First-principles data

| compound | space group | system | functional | remark | log10 of the vacancies per host atom needed to trap half of the N (100 °C) | log10 of the vacancies per host atom needed to trap half of the N (400 °C) | log10 of the vacancies per host atom needed to trap half of the N (800 °C) |
|---|---|---|---|---|---|---|---|
| WC | P-6m2 | N bound to the C vacancy | r2SCAN+rVV10 on rescaled r2SCAN geometries | not checked against measurements | -105.5 | -58.7 | -37.0 |
| TiC | Fm-3m | N bound to the Ti vacancy | r2SCAN+rVV10 on rescaled r2SCAN geometries | not checked against measurements; the lowest interstitial has a host atom off its site, which may take a high barrier to reach; in the undisturbed crystal it would dissolve less, bind to vacancies much more strongly and perhaps move faster; the lone vacancy reconstructs, with host C displaced off the lattice sites | -46.8 | -25.6 | -15.8 |
| V2AlC | P63/mmc | N trapped at a vacancy of V | RPBE on rescaled r2SCAN geometries | not checked against measurements | -3.1 | -2.4 | -2.0 |